{"formula": "InP (indium phosphide)", "sg": "F-43m", "case": "ordered alloy formed by replacing 1 out of every 8 P atoms with S, cell formula In8P7S, SG F-43m, charge 0, shear plane (111), shear direction [11-2], other σ_ij = 0", "xc": "RPBE", "remark": "not checked against measurements; another distortion may set in much earlier; earlier instabilities weren't tested", "ideal shear strength τ_max (first peak of true stress vs. strain) [GPa]": 3.09, "engineering shear strain at peak shear stress [%]": 42, "change in ideal shear strength relative to the pure host [%]": -30.0}
{"formula": "Na single atom on defective free-standing 1H-WS2 monolayer with one missing W atom", "case": "as adsorbed, periodic sheet model with 80 atoms", "xc": "r2SCAN+rVV10", "highest occupied level relative to vacuum on the atom side [eV]": -4.77, "LUMO energy relative to the vacuum level on the atom's side [eV]": -4.46}